Simulation summary

Within r2SCAN meta-GGA, monoclinic Nb2Zr2B3 (C2/m) is found to have a mean distance from Zr to its 4 nearest neighbours of 2.404 Å.